{"formula": "(0001) face of beta-Si3N4 bearing 6.0 NH2 and 6.0 NH species per square nanometre", "case": "N atom (in C9H17HfN2; bonded to 2 C and Hf; accepting an H bond from N; one of 2 alike) of the adsorbed product of the step N-H* + HfCp(NMe2)3 → N-Hf(C5H5)(NMe2)2* + HNMe2, areal coverage of 0.67 per square nanometer", "xc": "r²SCAN ΔSCF on r²SCAN+rVV10 geometries", "remark": "its lab check passed, but had no case like this; the product may have lower forms", "N 1s core-electron binding energy (CEBE) from the adsorbate-free substrate's vacuum level on a scale anchored to one measured line [eV]": 401.99, "N 1s BE shift from the substrate signal [eV]": 1.57, "N 1s BE shift from the substrate line (initial-state part only) [eV]": 1.30, "final-state component of the N 1s CLS (referenced to the substrate line) [eV]": 0.27}
{"formula": "α-cristobalite SiO2(101) slab with single (Q3) silanols at a coverage of 4.9 nm⁻²", "case": "N atom (in C2H9N2Si; bonded to 2 H and N; accepting an H bond from O, donating an H bond to O) of the adsorbed product of the step O-SiMe2(NMe2)* + N2H4 → O-SiMe2(NHNH2)* + HNMe2 (earlier: SiMe2(NMe2)2 binds at O-H and loses NMe2 as HNMe2), areal coverage of 0.61 per square nanometer", "xc": "HSE06 ΔSCF on r²SCAN+rVV10 geometries", "remark": "its lab check passed, but had no case like this; the product may have lower forms", "N 1s core-electron binding energy (CEBE) from the adsorbate-free substrate's vacuum level on a scale anchored to one measured line [eV]": 406.01}